Relaxed structures from a DFT study of Co substituting for Al at the coincidence interface of RuAl(110) with N-terminated TiN(111)

They can include metastable forms and reference structures, such as a clean host or a free molecule. Learned potentials proposed many of the starting structures, and made any amorphous part.

A periodic cell (Al77CoN84Ru78Ti63, net moment 3.7 μB), relaxed in r2SCAN with the first 68 atoms held:
303
Lattice="-2.9827 8.4365 0 -17.8964 -4.2182 0 0.0428 -0.6317 20.9972" pbc="T T T"
Ti -6.276 -0.769 17.341
Ti -1.321 0.802 17.264
Ti -15.205 1.019 17.34
Ti -4.257 1.421 17.283
Ti -18.213 1.636 17.342
Ti -11.225 5.445 17.327
Ti -3.301 6.458 17.33
Ti -16.229 -4.036 17.393
Ti -11.24 -2.417 17.398
Ti -17.233 -1.185 17.447
Ti -9.238 -0.168 17.371
Ti -12.188 0.432 17.402
Ti -7.21 2.055 17.411
Ti -16.2 3.789 17.416
Ti -5.223 4.242 17.444
Ti -8.235 4.855 17.353
Ti -6.272 7.06 17.384
Ti -14.247 -1.791 17.511
Ti -10.185 2.658 17.452
Ti -13.209 3.204 17.458
Ti -2.273 3.633 17.485
N -17.883 -4.485 18.329
N -19.894 1.172 18.316
N -3.921 3.05 18.325
N -17.866 3.3 18.32
N -6.909 3.782 18.322
N -18.877 -1.853 18.401
N -2.942 0.342 18.428
N -14.887 2.618 18.404
N -9.933 4.431 18.433
N -4.916 5.973 18.383
N -15.898 -2.361 18.492
N -10.828 -0.698 18.526
N -16.986 0.495 18.493
N -5.899 0.877 18.505
N -8.864 1.602 18.53
N -11.845 2.06 18.506
N -12.892 4.904 18.521
N -12.853 -2.908 18.565
N -7.933 -1.406 18.616
N -13.88 -0.031 18.613
N -7.905 6.545 18.618
Ru -12.301 -0.96 19.931
Ru -15.267 -0.964 19.99
Ru -9.402 -0.799 20.03
Ru -6.415 -0.804 19.986
Al -1.974 1.276 20.005
Ru -18.279 -0.886 20.083
Ru -3.489 -0.833 20.1
Al -13.861 1.266 20.127
Ru -9.4 3.31 20.069
Ru -12.399 3.364 20.076
Al -10.833 5.459 20.068
Al -16.813 -3.007 20.161
Al -10.811 -3.02 20.215
Al -19.839 1.221 20.199
Al -16.813 1.253 20.227
Al -10.934 1.277 20.153
Al -7.927 1.266 20.227
Al -4.974 1.277 20.187
Ru -18.278 3.332 20.22
Ru -3.528 3.348 20.229
Ru -15.349 3.351 20.187
Ru -6.46 3.392 20.171
Al -7.901 5.463 20.235
Al -4.966 5.511 20.235
Ru -3.383 7.598 20.181
Al -13.825 -3.034 20.267
Ru -15.411 -2.355 1.22
Ru -18.414 -2.349 1.166
Ru -12.383 -2.335 1.229
Al -16.875 -0.251 1.249
Al -13.909 -0.257 1.247
Ru -15.366 1.838 1.181
Ru -12.413 1.837 1.157
Ru -9.449 1.838 1.208
Ru -18.373 1.87 1.205
Ru -6.461 1.869 1.219
Ru -3.459 1.897 1.18
Al -13.865 3.975 1.246
Al -10.921 3.969 1.207
Ru -12.386 6.116 1.185
Ru -9.463 6.1 1.154
Ru -6.48 6.098 1.246
Ru -3.48 6.087 1.21
Al -10.933 -0.242 1.264
Al -7.915 -0.235 1.277
Al -4.968 -0.226 1.271
Al -2.028 -0.235 1.259
Al -19.903 3.977 1.31
Al -16.865 3.977 1.322
Al -7.98 3.976 1.275
Al -4.991 3.991 1.346
Al -1.937 3.989 1.265
Al -13.904 -2.35 3.34
Al -10.903 -2.352 3.336
Al -16.915 -2.345 3.324
Ru -15.402 -0.234 3.342
Ru -12.414 -0.242 3.346
Al -19.877 1.881 3.337
Al -16.885 1.874 3.328
Al -13.903 1.865 3.317
Al -10.936 1.865 3.326
Al -7.939 1.87 3.342
Al -4.951 1.88 3.338
Al -1.992 1.879 3.325
Ru -12.407 3.973 3.321
Ru -9.451 3.977 3.332
Al -10.92 6.088 3.326
Al -7.972 6.089 3.33
Al -4.964 6.092 3.343
Ru -18.387 -0.229 3.352
Ru -9.427 -0.241 3.358
Ru -6.45 -0.234 3.353
Ru -3.481 -0.228 3.356
Ru -18.386 3.982 3.375
Ru -15.376 3.971 3.355
Ru -6.47 3.979 3.376
Ru -3.461 3.983 3.369
Ru -3.493 8.21 3.36
Ru -18.415 -2.336 5.445
Ru -15.402 -2.342 5.437
Ru -12.397 -2.346 5.447
Ru -9.429 -2.349 5.443
Ru -12.438 1.879 5.425
Ru -9.424 1.879 5.425
Ru -9.442 6.091 5.447
Ru -6.461 6.097 5.438
Al -16.906 -0.245 5.455
Al -13.912 -0.237 5.454
Al -10.924 -0.228 5.457
Al -7.92 -0.231 5.469
Al -4.971 -0.231 5.473
Al -2.008 -0.231 5.465
Ru -18.365 1.887 5.482
Ru -15.434 1.876 5.481
Ru -6.439 1.881 5.47
Ru -3.485 1.886 5.476
Al -19.886 3.995 5.459
Al -16.868 4.004 5.468
Al -13.904 3.981 5.474
Al -10.942 3.977 5.462
Al -7.952 3.987 5.461
Al -4.953 3.996 5.473
Al -1.987 3.996 5.477
Ru -3.468 6.101 5.453
Al -16.925 -2.328 7.47
Al -13.89 -2.336 7.494
Al -10.874 -2.339 7.539
Al -13.933 1.872 7.531
Al -10.905 1.869 7.454
Al -7.911 1.882 7.526
Al -2.031 1.884 7.545
Al -10.924 6.085 7.529
Al -7.973 6.09 7.521
Al -4.955 6.101 7.531
Ru -3.503 -0.261 7.613
Ru -18.401 -0.167 7.609
Ru -15.424 -0.209 7.58
Ru -12.416 -0.234 7.586
Ru -9.41 -0.239 7.556
Ru -6.427 -0.245 7.646
Ru -0.52 -0.235 7.572
Al -19.891 1.903 7.556
Co -16.909 1.899 7.563
Al -4.969 1.886 7.592
Ru -18.364 3.98 7.58
Ru -15.396 3.969 7.645
Ru -12.438 3.968 7.617
Ru -9.431 3.989 7.582
Ru -6.437 4.018 7.592
Ru -3.472 4.019 7.641
Al -19.926 4.06 9.535
Ru -12.459 -2.382 9.596
Ru -18.404 -2.313 9.588
Ru -15.481 -2.316 9.554
Al -10.883 -0.286 9.558
Al -16.923 -0.212 9.579
Al -13.911 -0.224 9.594
Al -7.943 -0.239 9.566
Al -2.049 -0.186 9.575
Ru -9.386 1.83 9.628
Ru -12.316 1.868 9.573
Al -10.876 3.943 9.605
Al -4.91 3.948 9.647
Al -7.915 3.954 9.572
Ru -9.373 -2.375 9.705
Al -5.012 -0.238 9.726
Ru -15.449 1.926 9.672
Ru -6.44 1.912 9.727
Ru -3.445 1.859 9.717
Al -16.947 4.031 9.666
Al -1.99 3.971 9.657
Ru -18.486 1.979 9.773
Al -13.856 3.957 9.791
Ru -9.43 6.022 9.809
Ru -6.441 6.025 9.764
Ru -3.545 6.192 9.87
N -7.936 -1.335 11.177
N 0 -0.339 11.243
N -19.843 1.029 11.174
N -7.913 6.61 11.184
N -2.948 0.304 11.271
N -16.762 0.473 11.34
N -3.991 3.151 11.29
N -17.835 3.334 11.31
N -6.979 3.602 11.269
N -9.943 4.328 11.286
N -5.016 5.895 11.269
N -18.844 -1.641 11.395
N -10.923 -0.773 11.405
N -5.909 0.775 11.359
N -14.857 2.819 11.386
N -12.9 4.861 11.368
N -12.868 -2.981 11.455
N -15.862 -2.326 11.473
N -13.846 -0.184 11.476
N -8.93 1.419 11.472
N -11.92 2.15 11.476
Ti -10.617 0.959 12.35
Ti -13.564 1.565 12.323
Ti -2.626 2.002 12.337
Ti -5.652 2.546 12.342
Ti -19.485 2.768 12.291
Ti -14.522 -3.421 12.413
Ti -17.529 -2.811 12.371
Ti -9.571 -1.859 12.418
Ti -15.518 -0.658 12.45
Ti -7.606 0.348 12.444
Ti -16.503 2.159 12.362
Ti -8.631 3.149 12.383
Ti -3.649 4.77 12.399
Ti -6.602 5.371 12.424
Ti -4.6 7.619 12.392
Ti -12.538 -1.263 12.455
Ti -4.616 -0.24 12.466
Ti -18.515 -0.041 12.463
Ti -11.584 3.782 12.509
Ti -14.523 4.391 12.535
Ti -9.564 5.974 12.455
N -1.311 0.839 13.638
N -18.191 1.655 13.636
N -2.294 3.656 13.648
N -5.276 4.229 13.636
N -8.25 4.833 13.65
N -3.286 6.451 13.608
N -6.275 7.034 13.639
N -16.219 -4.02 13.672
N -11.217 -2.383 13.745
N -14.204 -1.812 13.743
N -17.194 -1.186 13.694
N -6.275 -0.796 13.684
N -9.248 -0.192 13.715
N -12.22 0.422 13.737
N -15.198 1.037 13.702
N -4.285 1.442 13.655
N -7.259 2.021 13.68
N -10.235 2.624 13.714
N -13.209 3.222 13.743
N -16.199 3.831 13.734
N -11.226 5.461 13.692
Ti -17.862 -4.547 14.816
Ti -2.97 0.261 14.84
Ti -15.881 -2.31 14.933
Ti -18.88 -1.715 14.869
Ti -7.903 -1.326 14.908
Ti -10.861 -0.726 14.926
Ti -13.87 -0.137 14.936
Ti -16.866 0.489 14.9
Ti -5.948 0.877 14.887
Ti -19.862 1.114 14.861
Ti -8.913 1.495 14.927
Ti -11.899 2.094 14.938
Ti -14.859 2.697 14.931
Ti -3.94 3.108 14.858
Ti -17.852 3.288 14.867
Ti -6.927 3.708 14.868
Ti -9.895 4.327 14.907
Ti -4.98 5.928 14.866
Ti -7.938 6.53 14.888
Ti -12.888 -2.909 14.978
Ti -12.873 4.939 14.953
N -1.642 -0.853 16.046
N -14.532 -3.436 16.128
N -17.535 -2.852 16.061
N -4.615 -0.259 16.103
N -18.536 -0.062 16.1
N -7.59 0.37 16.145
N -13.545 1.543 16.149
N -2.631 1.977 16.053
N -16.539 2.161 16.107
N -5.606 2.579 16.08
N -19.529 2.792 16.052
N -8.581 3.183 16.115
N -11.556 3.762 16.14
N -3.62 4.777 16.057
N -6.593 5.395 16.079
N -9.565 6 16.111
N -9.566 -1.831 16.154
N -12.553 -1.251 16.189
N -15.544 -0.678 16.167
N -10.564 0.974 16.159
N -14.527 4.359 16.157

A periodic cell (Al77CoN84Ru78Ti63, net moment 3.9 μB), relaxed in r2SCAN with the first 68 atoms held:
303
Lattice="-2.9827 8.4365 0 -17.8964 -4.2182 0 0.0428 -0.6317 20.9972" pbc="T T T"
Ti -6.276 -0.769 17.341
Ti -1.321 0.802 17.264
Ti -15.205 1.019 17.34
Ti -4.257 1.421 17.283
Ti -18.213 1.636 17.342
Ti -11.225 5.445 17.327
Ti -3.301 6.458 17.33
Ti -16.229 -4.036 17.393
Ti -11.24 -2.417 17.398
Ti -17.233 -1.185 17.447
Ti -9.238 -0.168 17.371
Ti -12.188 0.432 17.402
Ti -7.21 2.055 17.411
Ti -16.2 3.789 17.416
Ti -5.223 4.242 17.444
Ti -8.235 4.855 17.353
Ti -6.272 7.06 17.384
Ti -14.247 -1.791 17.511
Ti -10.185 2.658 17.452
Ti -13.209 3.204 17.458
Ti -2.273 3.633 17.485
N -17.883 -4.485 18.329
N -19.894 1.172 18.316
N -3.921 3.05 18.325
N -17.866 3.3 18.32
N -6.909 3.782 18.322
N -18.877 -1.853 18.401
N -2.942 0.342 18.428
N -14.887 2.618 18.404
N -9.933 4.431 18.433
N -4.916 5.973 18.383
N -15.898 -2.361 18.492
N -10.828 -0.698 18.526
N -16.986 0.495 18.493
N -5.899 0.877 18.505
N -8.864 1.602 18.53
N -11.845 2.06 18.506
N -12.892 4.904 18.521
N -12.853 -2.908 18.565
N -7.933 -1.406 18.616
N -13.88 -0.031 18.613
N -7.905 6.545 18.618
Ru -12.301 -0.96 19.931
Ru -15.267 -0.964 19.99
Ru -9.402 -0.799 20.03
Ru -6.415 -0.804 19.986
Al -1.974 1.276 20.005
Ru -18.279 -0.886 20.083
Ru -3.489 -0.833 20.1
Al -13.861 1.266 20.127
Ru -9.4 3.31 20.069
Ru -12.399 3.364 20.076
Al -10.833 5.459 20.068
Al -16.813 -3.007 20.161
Al -10.811 -3.02 20.215
Al -19.839 1.221 20.199
Al -16.813 1.253 20.227
Al -10.934 1.277 20.153
Al -7.927 1.266 20.227
Al -4.974 1.277 20.187
Ru -18.278 3.332 20.22
Ru -3.528 3.348 20.229
Ru -15.349 3.351 20.187
Ru -6.46 3.392 20.171
Al -7.901 5.463 20.235
Al -4.966 5.511 20.235
Ru -3.383 7.598 20.181
Al -13.825 -3.034 20.267
Ru -18.413 -2.36 1.166
Ru -15.412 -2.358 1.219
Ru -12.382 -2.337 1.231
Al -16.877 -0.256 1.245
Al -13.909 -0.262 1.249
Ru -15.365 1.832 1.18
Ru -12.414 1.831 1.158
Ru -9.448 1.831 1.207
Ru -18.373 1.863 1.205
Ru -6.46 1.862 1.22
Ru -3.458 1.892 1.181
Al -13.866 3.97 1.249
Al -10.919 3.963 1.206
Ru -12.385 6.107 1.187
Ru -9.462 6.095 1.155
Ru -6.48 6.091 1.247
Ru -3.479 6.08 1.212
Al -10.93 -0.247 1.265
Al -7.914 -0.242 1.278
Al -4.967 -0.232 1.272
Al -2.029 -0.242 1.259
Al -19.901 3.968 1.308
Al -16.865 3.972 1.32
Al -7.979 3.97 1.277
Al -4.99 3.984 1.347
Al -1.935 3.982 1.266
Al -16.917 -2.36 3.324
Al -13.898 -2.36 3.34
Al -10.902 -2.363 3.337
Ru -15.408 -0.247 3.34
Ru -12.412 -0.246 3.348
Al -19.872 1.868 3.34
Al -16.887 1.862 3.324
Al -13.903 1.853 3.322
Al -10.933 1.853 3.325
Al -7.939 1.858 3.342
Al -4.948 1.867 3.34
Al -1.991 1.864 3.329
Ru -12.403 3.954 3.322
Ru -9.451 3.964 3.332
Al -10.92 6.075 3.326
Al -7.971 6.076 3.332
Al -4.964 6.077 3.344
Ru -9.426 -0.255 3.361
Ru -18.382 -0.25 3.351
Ru -6.447 -0.247 3.353
Ru -3.479 -0.243 3.358
Ru -18.382 3.976 3.371
Ru -15.38 3.96 3.357
Ru -6.468 3.966 3.378
Ru -3.458 3.969 3.371
Ru -3.492 8.194 3.357
Ru -18.405 -2.358 5.448
Ru -15.406 -2.367 5.431
Ru -9.423 -2.368 5.447
Al -13.913 -0.271 5.445
Ru -9.429 1.861 5.423
Ru -9.442 6.074 5.447
Ru -6.461 6.078 5.442
Ru -12.396 -2.368 5.451
Al -16.901 -0.255 5.47
Al -10.924 -0.252 5.452
Al -7.92 -0.246 5.471
Al -4.97 -0.249 5.474
Al -2.004 -0.249 5.466
Ru -18.373 1.861 5.457
Ru -15.389 1.857 5.471
Ru -12.455 1.855 5.462
Ru -6.44 1.863 5.468
Ru -3.481 1.866 5.481
Al -19.885 3.966 5.46
Al -16.866 3.968 5.472
Al -13.895 3.972 5.463
Al -10.942 3.957 5.462
Al -7.955 3.967 5.462
Al -4.951 3.973 5.476
Al -1.982 3.973 5.482
Ru -3.47 6.077 5.454
Al -16.919 -2.361 7.481
Al -13.894 -2.358 7.487
Al -10.876 -2.371 7.542
Al -10.897 1.844 7.459
Al -19.869 1.869 7.55
Al -7.913 1.859 7.521
Al -10.918 6.067 7.528
Al -7.976 6.07 7.523
Al -4.954 6.073 7.535
Ru -9.417 -0.266 7.555
Ru -6.428 -0.264 7.645
Ru -3.502 -0.283 7.615
Ru -0.517 -0.275 7.572
Ru -18.413 -0.227 7.621
Ru -15.394 -0.23 7.583
Ru -12.42 -0.246 7.575
Al -16.916 1.864 7.56
Co -13.934 1.853 7.552
Al -4.967 1.865 7.592
Al -2.019 1.855 7.556
Ru -15.355 3.946 7.635
Ru -12.444 3.926 7.621
Ru -18.365 3.972 7.578
Ru -9.438 3.969 7.585
Ru -6.441 3.997 7.592
Ru -3.468 3.994 7.644
Al -19.907 4.012 9.528
Ru -18.385 -2.38 9.611
Ru -12.47 -2.407 9.592
Ru -15.462 -2.343 9.571
Al -16.921 -0.28 9.564
Al -10.89 -0.319 9.563
Al -7.948 -0.265 9.56
Al -13.9 -0.244 9.602
Al -2.051 -0.221 9.581
Ru -12.332 1.846 9.553
Ru -9.385 1.805 9.625
Al -10.878 3.916 9.619
Al -7.921 3.929 9.569
Al -4.908 3.92 9.642
Al -16.932 3.991 9.637
Ru -9.375 -2.414 9.687
Al -5.013 -0.262 9.726
Ru -3.443 1.832 9.722
Ru -15.461 1.858 9.709
Ru -6.444 1.888 9.724
Al -1.976 3.925 9.677
Ru -18.472 1.94 9.808
Al -13.874 3.921 9.816
Ru -9.432 6.002 9.811
Ru -6.441 5.994 9.766
Ru -3.54 6.155 9.863
N -7.939 -1.34 11.179
N -0.005 -0.315 11.228
N -1.965 5.241 11.181
N -7.911 6.614 11.178
N -2.948 0.301 11.276
N -16.739 0.511 11.283
N -3.997 3.145 11.289
N -17.839 3.347 11.304
N -6.978 3.606 11.265
N -9.945 4.329 11.294
N -5.013 5.907 11.269
N -18.851 -1.62 11.385
N -10.922 -0.765 11.418
N -5.911 0.775 11.364
N -14.859 2.842 11.388
N -12.898 4.866 11.372
N -12.865 -2.964 11.462
N -15.872 -2.312 11.474
N -13.841 -0.18 11.485
N -8.932 1.427 11.475
N -11.926 2.17 11.457
Ti -10.623 0.971 12.336
Ti -13.569 1.572 12.319
Ti -2.632 2.004 12.336
Ti -5.657 2.548 12.344
Ti -19.489 2.785 12.29
Ti -14.526 -3.409 12.399
Ti -17.538 -2.796 12.381
Ti -9.57 -1.853 12.415
Ti -7.608 0.351 12.442
Ti -16.503 2.175 12.36
Ti -8.632 3.153 12.385
Ti -3.651 4.776 12.394
Ti -6.601 5.374 12.427
Ti -4.601 7.626 12.398
Ti -12.537 -1.254 12.463
Ti -15.526 -0.645 12.45
Ti -4.618 -0.237 12.466
Ti -18.538 -0.025 12.455
Ti -11.586 3.787 12.521
Ti -14.522 4.404 12.536
Ti -9.567 5.976 12.456
N -1.313 0.848 13.638
N -18.192 1.665 13.629
N -2.295 3.661 13.646
N -5.277 4.231 13.636
N -3.287 6.457 13.606
N -6.275 7.037 13.641
N -16.221 -4.011 13.667
N -11.217 -2.378 13.75
N -14.208 -1.804 13.742
N -17.196 -1.172 13.687
N -6.276 -0.793 13.685
N -9.249 -0.187 13.716
N -12.221 0.43 13.736
N -15.199 1.047 13.696
N -4.285 1.444 13.655
N -7.26 2.023 13.68
N -10.237 2.627 13.714
N -13.21 3.227 13.745
N -16.202 3.84 13.733
N -8.251 4.836 13.651
N -11.225 5.467 13.695
Ti -17.865 -4.541 14.817
Ti -2.968 0.264 14.841
Ti -15.881 -2.304 14.931
Ti -18.877 -1.708 14.865
Ti -7.903 -1.324 14.909
Ti -10.86 -0.721 14.928
Ti -13.875 -0.13 14.935
Ti -16.868 0.496 14.895
Ti -5.946 0.879 14.888
Ti -19.863 1.122 14.858
Ti -8.913 1.498 14.926
Ti -11.899 2.096 14.939
Ti -14.858 2.701 14.93
Ti -3.941 3.113 14.856
Ti -17.856 3.296 14.863
Ti -6.928 3.71 14.869
Ti -9.894 4.33 14.909
Ti -4.98 5.93 14.867
Ti -7.938 6.532 14.888
Ti -12.89 -2.904 14.978
Ti -12.873 4.944 14.956
N -1.642 -0.851 16.046
N -14.534 -3.432 16.127
N -17.536 -2.848 16.06
N -4.615 -0.257 16.103
N -18.537 -0.057 16.098
N -7.591 0.372 16.145
N -13.546 1.546 16.149
N -2.63 1.98 16.052
N -16.541 2.165 16.105
N -5.604 2.581 16.08
N -19.529 2.795 16.052
N -8.581 3.185 16.116
N -11.556 3.764 16.141
N -3.62 4.779 16.056
N -6.593 5.396 16.08
N -9.564 6.002 16.112
N -9.567 -1.828 16.155
N -12.555 -1.248 16.189
N -15.546 -0.674 16.166
N -10.563 0.977 16.159
N -14.529 4.363 16.158

A periodic cell (Al77CoN84Ru78Ti63, net moment 3.8 μB), relaxed in r2SCAN with the first 68 atoms held:
303
Lattice="-2.9827 8.4365 0 -17.8964 -4.2182 0 0.0428 -0.6317 20.9972" pbc="T T T"
Ti -6.276 -0.769 17.341
Ti -1.321 0.802 17.264
Ti -15.205 1.019 17.34
Ti -4.257 1.421 17.283
Ti -18.213 1.636 17.342
Ti -11.225 5.445 17.327
Ti -3.301 6.458 17.33
Ti -16.229 -4.036 17.393
Ti -11.24 -2.417 17.398
Ti -17.233 -1.185 17.447
Ti -9.238 -0.168 17.371
Ti -12.188 0.432 17.402
Ti -7.21 2.055 17.411
Ti -16.2 3.789 17.416
Ti -5.223 4.242 17.444
Ti -8.235 4.855 17.353
Ti -6.272 7.06 17.384
Ti -14.247 -1.791 17.511
Ti -10.185 2.658 17.452
Ti -13.209 3.204 17.458
Ti -2.273 3.633 17.485
N -17.883 -4.485 18.329
N -19.894 1.172 18.316
N -3.921 3.05 18.325
N -17.866 3.3 18.32
N -6.909 3.782 18.322
N -18.877 -1.853 18.401
N -2.942 0.342 18.428
N -14.887 2.618 18.404
N -9.933 4.431 18.433
N -4.916 5.973 18.383
N -15.898 -2.361 18.492
N -10.828 -0.698 18.526
N -16.986 0.495 18.493
N -5.899 0.877 18.505
N -8.864 1.602 18.53
N -11.845 2.06 18.506
N -12.892 4.904 18.521
N -12.853 -2.908 18.565
N -7.933 -1.406 18.616
N -13.88 -0.031 18.613
N -7.905 6.545 18.618
Ru -12.301 -0.96 19.931
Ru -15.267 -0.964 19.99
Ru -9.402 -0.799 20.03
Ru -6.415 -0.804 19.986
Al -1.974 1.276 20.005
Ru -18.279 -0.886 20.083
Ru -3.489 -0.833 20.1
Al -13.861 1.266 20.127
Ru -9.4 3.31 20.069
Ru -12.399 3.364 20.076
Al -10.833 5.459 20.068
Al -16.813 -3.007 20.161
Al -10.811 -3.02 20.215
Al -19.839 1.221 20.199
Al -16.813 1.253 20.227
Al -10.934 1.277 20.153
Al -7.927 1.266 20.227
Al -4.974 1.277 20.187
Ru -18.278 3.332 20.22
Ru -3.528 3.348 20.229
Ru -15.349 3.351 20.187
Ru -6.46 3.392 20.171
Al -7.901 5.463 20.235
Al -4.966 5.511 20.235
Ru -3.383 7.598 20.181
Al -13.825 -3.034 20.267
Ru -18.41 -2.359 1.167
Ru -15.41 -2.362 1.219
Ru -12.382 -2.338 1.229
Al -16.873 -0.256 1.246
Al -13.908 -0.261 1.246
Ru -15.363 1.832 1.181
Ru -12.413 1.832 1.157
Ru -9.446 1.832 1.208
Ru -18.37 1.863 1.207
Ru -6.458 1.861 1.218
Ru -3.453 1.89 1.177
Al -13.862 3.971 1.247
Al -10.919 3.965 1.208
Ru -12.385 6.114 1.186
Ru -9.459 6.094 1.158
Ru -6.476 6.088 1.248
Ru -3.477 6.08 1.212
Al -10.93 -0.246 1.264
Al -7.91 -0.243 1.281
Al -4.963 -0.235 1.274
Al -2.026 -0.243 1.259
Al -19.899 3.968 1.307
Al -16.861 3.97 1.318
Al -7.977 3.97 1.278
Al -4.986 3.982 1.346
Al -1.932 3.982 1.266
Al -16.913 -2.361 3.328
Al -13.897 -2.363 3.342
Al -10.892 -2.36 3.337
Ru -15.4 -0.254 3.341
Ru -12.412 -0.254 3.344
Al -19.867 1.866 3.341
Al -16.879 1.862 3.328
Al -13.898 1.854 3.32
Al -10.936 1.853 3.321
Al -7.933 1.858 3.342
Al -4.936 1.865 3.329
Al -1.985 1.863 3.328
Ru -12.402 3.962 3.324
Ru -9.446 3.957 3.336
Al -10.912 6.076 3.326
Al -7.966 6.076 3.333
Al -4.961 6.074 3.345
Ru -18.375 -0.249 3.353
Ru -9.425 -0.246 3.361
Ru -6.44 -0.242 3.357
Ru -3.47 -0.246 3.36
Ru -18.378 3.973 3.37
Ru -15.373 3.967 3.352
Ru -6.459 3.957 3.378
Ru -3.451 3.969 3.369
Ru -3.486 8.192 3.357
Ru -18.403 -2.358 5.449
Ru -15.396 -2.365 5.433
Ru -12.39 -2.369 5.442
Ru -9.421 -2.371 5.449
Ru -15.395 1.856 5.449
Ru -12.415 1.856 5.429
Ru -9.394 1.856 5.447
Ru -6.447 6.074 5.447
Al -16.895 -0.254 5.476
Al -13.902 -0.258 5.462
Al -10.917 -0.254 5.454
Al -7.909 -0.265 5.459
Al -4.959 -0.258 5.468
Al -1.998 -0.247 5.465
Ru -18.374 1.861 5.462
Ru -6.441 1.859 5.486
Ru -3.483 1.864 5.476
Al -19.878 3.971 5.46
Al -16.86 3.968 5.474
Al -13.889 3.958 5.474
Al -10.93 3.957 5.461
Al -7.943 3.977 5.45
Al -4.942 3.973 5.47
Al -1.98 3.97 5.482
Ru -9.433 6.068 5.454
Ru -3.464 6.079 5.457
Al -16.916 -2.362 7.484
Al -13.872 -2.36 7.494
Al -10.873 -2.374 7.539
Ru -9.382 -0.252 7.547
Al -13.939 1.844 7.535
Al -10.898 1.84 7.462
Co -7.897 1.852 7.509
Al -10.906 6.054 7.53
Al -7.962 6.059 7.52
Al -4.948 6.073 7.537
Ru -15.401 -0.255 7.594
Ru -12.392 -0.257 7.591
Ru -6.421 -0.256 7.636
Ru -3.498 -0.289 7.615
Ru -0.517 -0.275 7.572
Ru -18.414 -0.224 7.622
Al -19.865 1.87 7.554
Al -16.9 1.864 7.554
Al -4.942 1.859 7.591
Al -2.014 1.857 7.554
Ru -12.412 3.937 7.619
Ru -9.405 3.94 7.581
Ru -18.363 3.97 7.582
Ru -15.361 3.966 7.634
Ru -6.435 3.972 7.586
Ru -3.47 3.998 7.646
Al -19.906 4.01 9.528
Ru -18.383 -2.381 9.613
Ru -15.455 -2.353 9.577
Ru -12.451 -2.399 9.62
Al -16.921 -0.277 9.569
Al -10.863 -0.317 9.566
Al -7.926 -0.293 9.559
Al -13.895 -0.244 9.597
Al -2.045 -0.222 9.582
Ru -12.308 1.844 9.578
Ru -9.338 1.784 9.589
Al -10.852 3.9 9.618
Al -7.9 3.915 9.573
Al -4.905 3.912 9.647
Al -16.919 3.988 9.636
Ru -9.374 -2.413 9.681
Al -4.992 -0.274 9.726
Ru -6.438 1.849 9.691
Ru -3.436 1.831 9.722
Ru -15.455 1.865 9.714
Al -1.973 3.927 9.677
Ru -18.467 1.942 9.809
Al -13.861 3.917 9.788
Ru -9.415 5.987 9.797
Ru -6.435 5.984 9.759
Ru -3.539 6.154 9.864
N -7.939 -1.34 11.188
N -0.01 -0.313 11.225
N -1.967 5.239 11.183
N -7.908 6.623 11.169
N -2.953 0.301 11.274
N -16.758 0.495 11.298
N -4.004 3.144 11.29
N -17.843 3.349 11.303
N -6.982 3.609 11.272
N -9.949 4.343 11.298
N -5.013 5.907 11.27
N -18.857 -1.623 11.386
N -10.934 -0.763 11.419
N -5.913 0.792 11.356
N -14.863 2.842 11.394
N -12.901 4.867 11.365
N -12.877 -2.962 11.47
N -15.877 -2.311 11.475
N -13.847 -0.181 11.48
N -8.956 1.433 11.468
N -11.924 2.163 11.479
Ti -13.574 1.576 12.313
Ti -2.637 2.004 12.34
Ti -16.509 2.175 12.348
Ti -5.663 2.553 12.348
Ti -19.495 2.782 12.287
Ti -14.531 -3.411 12.403
Ti -17.543 -2.797 12.382
Ti -9.573 -1.848 12.408
Ti -7.619 0.36 12.428
Ti -10.624 0.969 12.354
Ti -8.638 3.158 12.377
Ti -3.655 4.776 12.395
Ti -6.604 5.378 12.426
Ti -4.607 7.627 12.399
Ti -12.544 -1.25 12.47
Ti -15.528 -0.646 12.454
Ti -4.62 -0.232 12.469
Ti -18.538 -0.029 12.456
Ti -11.587 3.792 12.514
Ti -14.523 4.407 12.527
Ti -9.572 5.983 12.453
N -1.316 0.847 13.639
N -18.195 1.665 13.629
N -2.298 3.661 13.647
N -5.281 4.234 13.637
N -8.255 4.84 13.649
N -3.289 6.458 13.606
N -6.278 7.04 13.64
N -16.225 -4.012 13.668
N -11.219 -2.376 13.749
N -14.213 -1.804 13.744
N -17.2 -1.173 13.69
N -6.282 -0.787 13.68
N -9.252 -0.185 13.715
N -12.226 0.43 13.742
N -15.204 1.048 13.696
N -4.289 1.445 13.656
N -7.267 2.026 13.678
N -10.24 2.631 13.718
N -13.214 3.231 13.745
N -16.204 3.839 13.734
N -11.23 5.47 13.693
Ti -17.867 -4.542 14.817
Ti -2.972 0.266 14.84
Ti -15.884 -2.303 14.932
Ti -18.88 -1.709 14.867
Ti -7.905 -1.318 14.906
Ti -10.864 -0.721 14.931
Ti -13.877 -0.13 14.938
Ti -16.872 0.496 14.897
Ti -5.95 0.881 14.887
Ti -19.867 1.121 14.858
Ti -8.915 1.501 14.926
Ti -11.904 2.098 14.941
Ti -14.863 2.701 14.928
Ti -3.945 3.112 14.857
Ti -17.859 3.295 14.863
Ti -6.932 3.714 14.868
Ti -9.897 4.331 14.908
Ti -4.983 5.932 14.866
Ti -7.94 6.534 14.887
Ti -12.894 -2.904 14.979
Ti -12.877 4.947 14.955
N -1.644 -0.85 16.046
N -14.536 -3.433 16.127
N -17.538 -2.849 16.061
N -4.618 -0.255 16.102
N -18.539 -0.057 16.099
N -7.592 0.373 16.145
N -13.549 1.548 16.149
N -2.632 1.981 16.053
N -16.543 2.165 16.105
N -5.607 2.582 16.08
N -19.531 2.795 16.052
N -8.583 3.186 16.115
N -11.558 3.765 16.14
N -3.622 4.78 16.056
N -6.596 5.398 16.079
N -9.567 6.004 16.11
N -9.567 -1.828 16.155
N -12.556 -1.248 16.189
N -15.549 -0.674 16.167
N -10.564 0.978 16.159
N -14.53 4.363 16.157
